DFT results

With DFT (r2SCAN), we obtain for NbZrP (I4/mmm) a theoretical density of 6.883 g/cm³, a mean nearest-neighbour distance of 2.701 angstrom, a unit cell dimension a of 3.818 angstrom, a lattice parameter c of 14.24 angstrom and a ⟨dNN⟩ (P site, 9-fold coordination) of 2.731 angstrom.
With MACE-MPA-0 (machine-learned potential), we obtain for InCuNO (Pmc21) a bulk modulus K of 97 GPa.
Calculations on BiInTe2 (R3m) with DFT-PBEsol yield a VRH shear modulus G of 15.44 GPa, a Hill-averaged Young's modulus of 39.80 GPa, a C11 of 45.52 GPa, a C12 of 19.63 GPa, a C13 of 24.00 GPa and a C33 of 60.14 GPa.
With hybrid DFT (HSE06), we obtain for ordered Mg0.5Hg0.5S0.75Se0.25 (R3m) a unit cell dimension a of 4.150 angstrom, a lattice parameter c of 40.44 angstrom, a theoretical density of 5.162 g/cm³, a mean nearest-neighbour distance of 2.509 angstrom, a minimum first-shell distance around Mg of 2.456 angstrom and a longest Mg–neighbour distance in the first coordination sphere of 2.587 angstrom.